Calculated properties

Calculations on the monoclinic ordered In0.6Al0.4P(010) surface (No. 8) (8.1 Å film) with HSE06 yield an electron affinity χ of 3.81 eV. Calculations on a Cl-on-Po substitution in tetragonal Fr5CuO2Po (No. 123) (1 in 4) with HSE06 yield a calculated width of the largest electronic gap close to EF of 0.938 eV, a total magnetization of the cell of 1 μB and a maximum local spin moment of 0.052 μB. With r2SCAN, we obtain for the trigonal MgIn6Sn2(10-11) surface (No. 164) (8.2 Å film) (remark: doubtful) a density of states within about 0.2 eV of the Fermi energy of 0.396 states/eV per atom. With LDA, we obtain for the tetragonal Sr4Mg3Ag(110) surface (No. 123) (5.7 Å film) (remark: doubtful: it includes the strain energy of another functional's geometry) a surface energy of 0.73 J/m2.